* RhAuBe2 (210) in Fm-3m, #225: r²SCAN specific surface energy 1.77 J m-2
* CsVOF4 in Pnma, (110) surface: r²SCAN (remark: perhaps lowered by a distortion) specific surface energy 0.16 J m-2
* Fe7Ni3 (103) in P4/mmm, #123: r²SCAN specific surface energy 2.51 J m-2
* N2S3O (100) in Cc, #9: r²SCAN+rVV10 (remark: perhaps lowered by a distortion) specific surface energy 0.18 J m-2
* Zr4PdCd in P4/mmm, (110) surface: r²SCAN specific surface energy 1.75 J m-2
* CuIn2AsTe2 (116) in I-4m2, #119: r²SCAN specific surface energy 0.42 J m-2
* LiBeAs (001) in P4/nmm, #129: r²SCAN specific surface energy 0.37 J m-2
* LaGeBi (021) in Cmcm, #63: r²SCAN specific surface energy 0.62 J m-2
* Cs6K7 (0001) in P63/mmc, #194: r²SCAN+rVV10 specific surface energy 0.11 J m-2
* BiScO4 (11-1) in C2/c, #15: r²SCAN (remark: may be polar) specific surface energy 1.05 J m-2
* orthorhombic yttrium(III) fluoride (010): r²SCAN specific surface energy 0.65 J m-2
* Fe6AlGe (10-11) in R-3m, #166: r²SCAN specific surface energy 1.99 J m-2
* RuIn2 (111) in P4/mmm, #123: r²SCAN specific surface energy 1.19 J m-2
* In2AsTe in P4/mmm, (110) surface: r²SCAN specific surface energy 0.20 J m-2
* Ca3As2 in R-3c, (01-12) surface: r²SCAN specific surface energy 0.58 J m-2
* LiMg14AlO16 (010) in Pmmm, #47: r²SCAN specific surface energy 1.06 J m-2
* Y2FeCrO6 (11-3) in P21/c, #14: r²SCAN+U specific surface energy 1.51 J m-2
* ZnInGeAs3 in C2221, (150) surface: r²SCAN specific surface energy 0.73 J m-2
* Nb4GaC2 in Cmcm, (130) surface: r²SCAN specific surface energy 2.08 J m-2
* Mg8Hg3GeS12 (001) in P1, #1: r²SCAN specific surface energy 0.34 J m-2
* TbMnO3 in Pnma, (121) surface: r²SCAN specific surface energy 1.31 J m-2
* HfNi6Si4 in R-3m, (20-25) surface: r²SCAN specific surface energy 2.01 J m-2
* Ce2Ni21B6 (110) in Fm-3m, #225, non-spin-polarized: r²SCAN specific surface energy 2.17 J m-2
* Sc3AsTe3 in I4132, (110) surface: r²SCAN specific surface energy 0.51 J m-2